Simulation summary

Calculations on gaseous La(vinyl)Cl2 (name: dichloro(vinyl)lanthanum) with ωB97X-D3(BJ) yield a Hirshfeld atomic charge of La of 0.92 e, a vinyl group Hirshfeld charge of -0.23 e and a per-atom Cl Hirshfeld charge of -0.35 e. With ωB97X-D3(BJ), we obtain for gaseous La(NH2)2⁻ (singlet, anion of: diamidolanthanum) a Hirshfeld atomic charge of La of -0.24 e and a Hirshfeld fragment charge of each amide (NH2) ligand of -0.38 e. With ωB97X-D3(BJ), we obtain for gaseous LaHCl2⁺ (doublet, cation of: dichlorohydridolanthanum) a Hirshfeld atomic charge of La of 1.25 e, a Hirshfeld atomic charge of H of 0.15 e, a per-atom Cl Hirshfeld charge of -0.20 e, a Hirshfeld N$_{α}$ − N$_{β}$ for the La atom of 0.16, a Hirshfeld N$_{α}$ − N$_{β}$ for the H atom of 0.84 and a Hirshfeld spin population on each Cl atom of 0.00. With ωB97X-D3(BJ), we obtain for gaseous LaCl3(NCMe) (name: (acetonitrile)trichlorolanthanum) a Hirshfeld atomic charge of La of 0.79 e, a per-atom Cl Hirshfeld charge of -0.35 e and a Hirshfeld charge on the acetonitrile ligand of 0.27 e.